crystal  symmetry  case  lab value  functional  remark  result
C15 ZrNi2  -  (110) surface, spin-paired calculation  -  r²SCAN  -  surface energy 2.23 J/m²
Ta4CrSi3  I4/mcm  (101) surface  -  r²SCAN  -  work function 4.27 eV
ReMnGe2  P2_1  -  -  r²SCAN  the magnetic order is undecided  largest atomic moment 3.43 μB; magnetisation 0.00 T; size of the spin polarisation at Fermi level 0.00 %; lead of parallel spins over the best other order -5 meV per magnetic atom
Sc2Mg2N  P-3m1  -  -  r²SCAN  -  density 2.70 g/cm³; cohesive energy 4.12 eV/atom; states at Fermi level 0.608 per eV per atom
CuSiO3  Pnma  -  -  r2SCAN+U  -  energy of formation -2.17 eV per atom
MgAlNbWN4  Pbcm  -  -  r²SCAN  -  shear modulus 228 GPa; Young's modulus 543 GPa
Ag2ScRuO5  P1  -  -  r²SCAN  -  energy of formation -1.54 eV per atom
Sr4SnW2O12  R-3  -  -  r²SCAN  -  net moment 0.00 μB per atom
Y2MgMoO6  P2_1/c  -  -  r²SCAN  -  energy of formation -3.14 eV per atom
ReBr2Cl2  Fdd2  -  -  r2SCAN+rVV10  -  density 5.64 g/cm³; energy above competing phases 74 meV/atom; cohesive energy 3.29 eV/atom
SrScO  P2/m  -  -  r²SCAN  -  density 2.96 g/cm³; energy above competing phases 135 meV/atom; cohesive energy 4.90 eV/atom
HfGe2N4  Pbam  -  -  r²SCAN  -  volume 12.2 Å³ per atom
V3O5F  Pmn2_1  -  -  r2SCAN+U  -  density 4.53 g/cm³; energy above competing phases -6 meV/atom
ordered RhAs0.8P0.2  Pmc2_1  -  -  r2SCAN+rVV10  -  volume 15.1 Å³ per atom
Li2CaB6Te2  Cm  -  -  r2SCAN+rVV10  -  energy of formation -0.53 eV per atom
monoclinic V2O3  -  -  optical gap 0.66 eV (monoclinic, low-temperature insulating phase); V2O3 (R-3c): density 4.87 g/cm³ (293 K)  r2SCANh  -  calculated least direct gap 1.51 eV; density 4.97 g/cm³; energy above competing phases -54 meV/atom